[LAK ΔSCF on r²SCAN geometries] amorphous In-Ga-Zn-O (In:Ga:Zn = 1:1:4), In atom (with a share of the trapped electrons; neighbours O at 2.04, 2.10 and 2.30 Å; nearest metal Zn at 2.73 Å; 1.82 Å from the defect) at an O vacancy holding one H (charge -1; as H on metal; the missing O was bonded to 1 In and 2 Zn; nearest metals Zn at 1.6 Å, Zn at 1.8 Å, In at 1.8 Å, In at 2.8 Å and Zn at 2.8 Å) (remark: not checked against measurements; a learned potential made the glass; metals trap two of the electrons, and in HSE06 such forms are almost never as stable as charge +1; without the cell's charged background, about 0.2 eV higher per unit of positive charge): In 3d core-level binding energy shift relative to the In average in the defect-free film = -0.30 eV
[DD-PBE0 on HSE06 geometries] monoclinic HfO₂ (P2₁/c, #14), Mg substituting for Hf neighboring Ta substituting for Hf, charge -2, spin 1/2, about C1 symmetry, nucleus: Ta with 7 O at 1.98 to 2.25 Å, part of the defect and with the most spin (remark: transition-metal guests' couplings missed their lab check; much of the isotropic part may be the PAW potential's error; the PAW potential made test molecules' isotropic parts too large; the orbital term is left out, and may be large; the isotropic part lacks core polarization): Fermi contact term of the ¹⁸¹Ta hyperfine coupling = -525 MHz
[DFT (LDA)] polar orthorhombic Hf₀.₅Zr₀.₅O₂ (space group Pca2_1) with 6.25% of the cations replaced by Sc and 3.12% by W, stress-free, one quasi-random Zr15Hf14Sc2WO64 cell, uniform polarization reversal through the tetragonal structure (remark: not checked against measurements): polarization switching barrier = 53.4 meV per formula unit, relative energy of the reversed state (initial state = 0, dopants not redistributed) = -1.3 meV per formula unit, spontaneous polarization P_s (half the switched charge along c) = 56.5 μC/cm²
[DFT (r2SCAN)] amorphous Ga-Zn oxide (Ga:Zn = 1:2), Zn atom (bonded to 4 O; to 5 O without the defect; 2.28 Å from the defect) at an O vacancy (charge +2; the missing O was bonded to 1 Ga and 3 Zn; nearest metals Zn at 2.1 Å, Zn at 2.3 Å, Zn at 2.5 Å, Ga at 3.1 Å and Zn at 3.3 Å) (remark: not checked against measurements; a learned potential made the glass; includes a lasting rearrangement of the glass; without the cell's charged background, about 0.2 eV higher per unit of positive charge; with the core hole its sign may differ): Zn 1s binding energy shift without final-state effects, relative to the Zn average in the defect-free film = 0.10 eV, ΔE_B(Zn 1s, initial state) with respect to the same site in the defect-free cell = 0.27 eV
[DFT (r2SCAN)] HfO₂ (Pca2₁) doped with Ti at 12.5% of the cation sublattice, (111) film at -2% biaxial strain, one quasi-random Hf28Ti4O64 cell, uniform polarization reversal with oxygen crossing the cation planes, through Pbcm (remark: the same calculation in r2SCAN+rVV10 missed its lab check; real films switch at far lower fields): ideal coercive field from the steepest point of the switching energy profile, forward = 15.4 MV/cm, E_c (intrinsic, max. path slope, backward) = 14.8 MV/cm
[rev-vdW-DF2] elementary step Cu(cyclo[CCHCHCHCH])(ads) → Cu(ads) + cyclo[CCHCHCHCH](ads) on the Cu(111) surface: breaking Cu-C bond distance at the TS = 3.00 Å, abs(ν_imag) at the TS, rigid slab = 27 cm⁻¹, net Bader charge of the adsorbate at the transition state = -0.56 e, zero-point energy contribution to the forward activation barrier = -0.02 eV
[r²SCAN+rVV10] bilayer of WSiGeN4 (N-Si-N-W-N-Ge-N from the bottom) on WSi2N4 with its upper layer shifted 7/12 of the cell's long diagonal from AbBcBbA AcCbCcA stacking, sites lettered from the bottom, anions in capitals, strained to a common lattice, AbBcBbA BaAcAaB is at 1/3 (remark: not checked against measurements): stacking energy relative to AbBcBbA BaAcAaB = 45.25 meV per unit cell, spacing of the atomic planes bounding the van der Waals gap = 3.131 Å, dipole potential step (upper vacuum relative to lower vacuum) = -554.5 mV
[DD-r²SCAN] 4H-SiC, Mg substituting for Si neighboring a native C interstitial, on the quasi-cubic site of Si, net spin 1 μB at charge +1 and 0 μB at charge 0, in a metastable form at charge 0 (remark: it has rearranged away from the named sites): mass-weighted lattice relaxation ΔQ between the +1 and 0 charge states = 1.55 amu^½ Å, maximum atomic displacement between charge states +1 and 0 = 0.22 Å